Computed values

Au3AgSn3 (space group Cm), +1% biaxial strain in the (100) plane, other dimensions held; r2SCAN; mean distance to the nearest neighbour: 2.798 Å; shortest distance from Sn to its first shell of neighbours: 2.734 Å; longest distance from Sn to its first shell of neighbours: 3.270 Å
AgTiSi2 (space group P4/nmm, #129), constrained to the HfAgSi2 lattice; r2SCAN; mean distance to the nearest neighbour: 2.704 Å; mean distance from the Ti site to its 8 nearest neighbours: 2.749 Å
Bi7SbSe12 (space group Pm, #6), constrained to the Bi7SbS12 lattice; r2SCAN+D3(BJ); mean distance to the nearest neighbour: 2.764 Å; mean distance from the Se site to its first shell of neighbours: 2.870 Å
ZrSiTe, free-standing 2D crystal, uniaxial Δa/a0 = +2%, with a the shortest lattice vector; r2SCAN; mean distance to the nearest neighbour: 2.797 Å; height between the outermost atoms: 7.029 Å; shortest distance from Si to its first shell of neighbours: 2.618 Å; longest distance from Si to its first shell of neighbours: 2.832 Å; transverse strain in the plane: -0.288 %
Al2Zn3S5Se (space group R3, #146), (0001)-plane biaxial strain: +3%, cell clamped out of plane; HSE06; mean distance to the nearest neighbour: 2.319 Å; shortest distance from Se to its first shell of neighbours: 2.409 Å; longest distance from Se to its first shell of neighbours: 2.409 Å
GeTiO3 (space group P4mm), on the lattice of GeZrO3; HSE06; mean distance to the nearest neighbour: 1.939 Å; mean distance from the Ti site to its 5 nearest neighbours: 1.984 Å
AlGa2B2P5 (space group R3m, #160), uniaxially strained by +2% along [0001], zero transverse strain; r2SCAN; mean distance to the nearest neighbour: 2.153 Å; shortest distance from Ga to its first shell of neighbours: 2.283 Å; longest distance from Ga to its first shell of neighbours: 2.371 Å
KGeVCl6 (space group C2, #5), magnetic moments in a 90° spiral; PBEsol; mean distance to the nearest neighbour: 2.475 Å